Computed values

Calculations on B2S3 in P1 with r²SCAN with independent particles and HSE06's gap, at 589 nm yield an optical birefringence at λ = 589 nm (provided ħω is below the direct bandgap) of 0.718 and a real part of the refractive index at 589 nm (provided the direct gap exceeds the photon energy) of 2.24.